Simulation summary

According to r2SCAN, Mg2Ir5AlP2 [P4/mbm] has an imaginary dielectric function ε_2 (interband only) at 3 eV of 11 and an imaginary dielectric function ε_2 (interband only) at 5 eV of 8.7.
At the r2SCAN level, Ca1 Co1 Ge3 [I4mm] shows an imaginary dielectric function ε_2 (interband only) at 3 eV of 13 and an imaginary dielectric function ε_2 (interband only) at 5 eV of 8.9.
According to r2SCAN, Al2 Th3 [P4/mbm] has an imaginary dielectric function ε_2 (interband only) at 0.5 eV of 108, an imaginary dielectric function ε_2 (interband only) at 0.75 eV of 75, an imaginary dielectric function ε_2 (interband only) at 1 eV of 54, an imaginary dielectric function ε_2 (interband only) at 1.25 eV of 47, an imaginary dielectric function ε_2 (interband only) at 1.5 eV of 37 and an imaginary dielectric function ε_2 (interband only) at 2 eV of 27.
According to r2SCAN, Cu2 Ge1 Mg2 [C2/c] has an imaginary dielectric function ε_2 (interband only) at 3 eV of 17 and an imaginary dielectric function ε_2 (interband only) at 5 eV of 5.1.
According to r2SCAN, La3Au2Sn4 [C2/m] has an imaginary dielectric function ε_2 (interband only) at 0.5 eV of 30, an imaginary dielectric function ε_2 (interband only) at 0.75 eV of 32, an imaginary dielectric function ε_2 (interband only) at 1 eV of 33, an imaginary dielectric function ε_2 (interband only) at 1.25 eV of 25, an imaginary dielectric function ε_2 (interband only) at 1.5 eV of 20 and an imaginary dielectric function ε_2 (interband only) at 2 eV of 16.
According to r2SCAN, Rh5 Sc4 Zn1 [P4/mmm] has an imaginary dielectric function ε_2 (interband only) at 0.5 eV of 72, an imaginary dielectric function ε_2 (interband only) at 0.75 eV of 59, an imaginary dielectric function ε_2 (interband only) at 1 eV of 46, an imaginary dielectric function ε_2 (interband only) at 1.25 eV of 28, an imaginary dielectric function ε_2 (interband only) at 1.5 eV of 20 and an imaginary dielectric function ε_2 (interband only) at 2 eV of 11.
According to r2SCAN, Cu2 Ga1 Pd4 Sr1 [R-3m] has an imaginary dielectric function ε_2 (interband only) at 0.5 eV of 86, an imaginary dielectric function ε_2 (interband only) at 0.75 eV of 56, an imaginary dielectric function ε_2 (interband only) at 1 eV of 36, an imaginary dielectric function ε_2 (interband only) at 1.25 eV of 19, an imaginary dielectric function ε_2 (interband only) at 1.5 eV of 18 and an imaginary dielectric function ε_2 (interband only) at 2 eV of 13.
At the r2SCAN level, Au3 Ca2 Ga2 [Cmcm] shows an imaginary dielectric function ε_2 (interband only) at 3 eV of 9.9 and an imaginary dielectric function ε_2 (interband only) at 5 eV of 4.9.